At the GGA-PBE level, orthorhombic InGaPSb (Ima2) shows an energy relative to the Pmm2 order of 2.926 meV/atom.

At the optB88-vdW level, hexagonal InGaS2 (P-6m2) (remark: without LO-TO splitting) shows a highest zone-center phonon of 318 cm⁻¹.

According to r²SCAN, trigonal InAl2As3 (P3m1) (-1% isotropic strain within the (0001) plane) has a strain normal to the (0001) plane of 0.521 %.

According to GGA-PBEsol, orthorhombic CrTi2HfN4 (Pmmm) (-1% isotropic strain within the (001) plane) has a magnetic moment of 0.22 μB per atom.

According to PBE+U, rhombohedral Cs2Co3HfF12 (R-3m) has a largest spin moment on one atom of 2.790 μB.

According to PET-OMat-S+D3(BJ) (machine-learned potential), trigonal InGaSb2 (P3m1) has an elastic constant C44 of 17.21 GPa, a Poisson's ratio (Hill average) of 0.294, a Vickers hardness (empirical estimate) of 3.089 GPa, a longitudinal speed of sound in a polycrystal of 3.551 km/s, a transverse speed of sound in a polycrystal of 1.918 km/s and an elastic Debye temperature of 200.8 K.

At the HSE level, tetragonal Sr2TiMoO6 (I4/m) (+1% isotropic strain within the (110) plane) shows a largest spin moment on one atom of 0.921 μB.

At the DFT-LDA level, 1T-tantalum disulfide (+0.5% uniaxial strain parallel to [1-100]) shows a lowest optical phonon at the zone centre (negative if imaginary) of 228.6 cm⁻¹.

According to HSE, an ultrathin sheet of Ti2Cl3Br3 (biaxial in-plane strain ε = +2%) has a largest spin moment on one atom of 0.912 μB.

According to GGA-PBEsol, TiVC2 (R-3m) has a density of states within about 0.2 eV of the Fermi level of 0.408 states/eV per atom and a mean Fermi velocity of 4.170 10⁵ m/s.

At the LDA+U level, cubic BaTiO3 (Pm-3m) shows a calculated smallest direct gap of 2.183 eV. In experiments on it, the band gap is 3.41 eV (thermal gap from high-temperature equilibrium conductivity (above 600 C), conductivity minimum vs PO2).

At the r²SCAN level, monoclinic MgVAsO6 (Cm) (+1.5% uniaxial strain parallel to [001]) (remark: doubtful) shows a hole mass (harmonic mean over directions) of 4.085 m_e.